Calculated properties

Crystal, Case, Method, Remark, Segregation energy from an interstitial site in bulk TiSi2 (negative if bound) (most stable site) [eV]
C54 TiSi₂(001)/N-terminated TiN(111) coincidence interface containing interstitial O, "a single solute atom per 1.38 nm², 7:19 in-plane cell ratio, misoriented by 4.2°, TiN strained -3.1%/-3.6%, shortest axis taken as a and longest as c", RPBE, "not checked against measurements; an idealized interface, with no sites tried inside the TiN", -2.40